We ran PBEsol on Ge incorporated on the Ti sublattice in rock salt TiC (1/16 substitution) and found that its energy of substitution is 5.94 eV.
We ran HSEsol on Ta incorporated on the Al sublattice in Pt$_{2}$CuAl (P4/mmm, #123) (1/8 substitution) and found that its density of states within about 0.4 eV of the Fermi energy is 0.191 states/eV per atom.
When a neutral Cu-on-Mn antisite in CuMnTe2 (P-4m2) (32-atom cell) is calculated with LDA, the density of states within about 0.4 eV of the Fermi energy is 0.557 states/eV per atom, the spin polarisation of the electronic states near the Fermi level is 44.77 %, the cell spin magnetic moment is 26.45 μ_B and the maximum local spin moment is 4.398 μ_B.
When Au substituting for Zn (5-fold site) in Ba2MgZn3Ga4 (C222) (1 in 9) is calculated with r2SCAN, the unit-cell edge length a is 6.387 Å, the lattice parameter b is 6.407 Å, the length of lattice vector c is 11.20 Å, the mean distance between the dopant and its 5 nearest neighbours is 2.695 Å and the ΔV$_{atom}$/V$_{atom}$ is 0.060 %.
We ran HSE06 on Ba$_{2}$SrCaS$_{4}$ (Cmmm, #65) and found that its ΔH$_{f}$ is -2.23 eV/atom.
When Zr incorporated on the Y sublattice in YPdSn (P-62m, #189) (with 16.7% zirconium) is calculated with HSE12s, the density of states within about 0.4 eV of the Fermi energy is 0.294 states/eV per atom.
We ran MS-B86bl on MoCoNi2Si5 (I-4m2) and found that its density of states within about 0.4 eV of the Fermi energy is 0.413 states/eV per atom.
When YH$_{2}$Cl (P6/mmm, #191) is calculated with HSE06, the calculated smallest direct gap is 2.086 eV.
When Na incorporated on the As sublattice (3-fold site) in alpha-As$_{2}$Te$_{3}$ (1/12 substitution) is calculated with rVV10, the unit-cell edge length a is 13.83 Å, the lattice parameter b is 4.204 Å, the length of lattice vector c is 10.49 Å, the mean distance between the dopant and its 3 nearest neighbours is 3.133 Å and the ΔV$_{atom}$/V$_{atom}$ is -1.348 %.
When a (101)-oriented slab of Nb$_{2}$Cu (thickness of about 8 Å, with substitution of the outermost Cu by Li) is calculated with PBEsol, the work function φ is 3.30 eV.
We ran HSE06 on S substituting for O in Ca3SiO (Imma) (12.5% S) and found that its unit-cell edge length a is 6.726 Å, its lattice parameter b is 9.531 Å, its length of lattice vector c is 6.783 Å, its mean distance between the dopant and its 6 nearest neighbours is 2.590 Å and its ΔV$_{atom}$/V$_{atom}$ is 4.408 %.
When As substituting for Te (site 6 of 7) in Mg2Cd5Te7 (R3m) (1 in 21) is calculated with HSE06, the calculated maximum gap around the Fermi energy is 1.671 eV and the calculated highest occupied to lowest unoccupied eigenvalue gap is 0.000 eV.
We ran TPSS on Mg5Zn2O7 (Immm) (remark: doubtful: it includes the strain energy of another functional's geometry) and found that its ΔH$_{f}$ is -2.41 eV/atom.
We ran r2SCAN on the neutral H interstitial in Al$_{3}$PO$_{7}$ (R3m, #160) (33-atom simulation cell, with respect to the elemental phases) and found that its defect formation enthalpy ΔH$_{f}$ is 4.84 eV.
When Fe$_{15}$PdB$_{8}$ (Imm2, #44) is calculated with HSEsol, the density of states within about 0.4 eV of the Fermi energy is 0.292 states/eV per atom, the spin polarisation of the electronic states near the Fermi level is -21.11 % and the maximum local spin moment is 2.905 μ_B.
When vanadium incorporated on the S sublattice in BaMgS$_{2}$O$_{8}$ (R-3, #148) (with 25% vanadium) is calculated with LDA, the cell spin magnetic moment is 1 μ_B and the maximum local spin moment is 0.245 μ_B.